[r²SCAN+rVV10] film of Fm-3m CaF₂(111) on P-3m1 ZrSe₂(0001), lattice match 2: separation work = 0.221 J/m2, shortest interatomic distance across the interface = 2.94 Å, interfacial dipole = -0.0861 eV
[r²SCAN+rVV10] film of Im-3m Ta(110) on P4/mmm FePd(100): separation work = 4.36 J/m2, shortest interatomic distance across the interface = 2.53 Å, CPD = 1.02 eV
[r²SCAN+rVV10] CaFI on WSTe: E_bind = 12.9 meV/Å², d_interlayer = 3.94 Å, interfacial dipole = -0.0488 eV
[r²SCAN+rVV10] film of I-42d CuBSe₂(101) on Fd-3m Ge(110): separation work = 1.09 J/m2, shortest interatomic distance across the interface = 2.26 Å, interfacial dipole = -0.0435 eV
[r²SCAN+rVV10 with HSE06 band edges] Pnma Sr₃SiO(100) on F-43m ZnTe(110): VBM of Sr₃SiO relative to ZnTe = 0.974 eV, CBM of Sr₃SiO relative to ZnTe = -0.377 eV
[r²SCAN+rVV10] Immm Nb3B4(001) on Fm-3m PtIn2(111): separation work = 2.64 J/m2, shortest interatomic distance across the interface = 2.39 Å, CPD = -0.329 eV
[r²SCAN+rVV10] Pd(001) coating on Sr-terminated SrSnO₃(010): vertical distance across the interface = 2.34 Å
[r²SCAN+rVV10] film of Cmcm NiB(010) on Amm2 BaTiO₃(100) (remark: this method failed a lab check: work of separation): separation work = 2.01 J/m2
[r²SCAN+rVV10 with HSE06 band edges] P6₃/mmc Mg(10-10)/Pnma GdAlO₃(110) (remark: this method failed a lab check: a barrier's change between two metals on one substrate; 4f levels left out): φ_Bn = 2.12 eV, φ_Bp = 4.71 eV
[r²SCAN with HSE06 band edges] Ti₃Ir–a-Al₂O₃ interface (remark: a learned potential made the glass; doubtful): φ_Bp = 4.61 eV
[r²SCAN+rVV10] Ta(110) on HfO2(111) (baddeleyite structure) (remark: this method failed a lab check: a work of adhesion's change between two substrates): ideal work of separation (W_sep) = 2.28 J/m2, work of adhesion (capped at twice the metal surface energy) = 2.28 J/m2, contact angle = 102 degrees
[r²SCAN+rVV10] film of Cmcm NbB(001) on P6₃/mmc Al₅C₃N(0001): shortest interatomic distance across the interface = 2.24 Å, interfacial dipole = 0.247 eV
[r²SCAN+rVV10 with HSE06 band edges] P4mm BaTiO₃(110) on Fddd Sc₂Se₃(001): VBM of BaTiO₃ relative to Sc₂Se₃ = -2.14 eV, CBM of BaTiO₃ relative to Sc₂Se₃ = -0.100 eV
[r²SCAN+rVV10 with HSE06 band edges] Fm-3m Rb₂Se(110) on I-42d CuInSe₂(110): VBM of Rb₂Se relative to CuInSe₂ = -0.839 eV, CBM of Rb₂Se relative to CuInSe₂ = 1.05 eV
[r²SCAN+rVV10] Pm-3m ScPt3(100) on Fm-3m Cu(100): separation work = 3.57 J/m2, shortest interatomic distance across the interface = 2.44 Å, CPD = 0.684 eV
[a dielectric-dependent hybrid + spin-orbit coupling] LaInO₃/BiYO₃, (001) orientation, at the in-plane lattice constant of BiYO₃ (remark: this method failed a lab check: barrier for electrons): CBM of BiYO₃ relative to LaInO₃ = -0.151 eV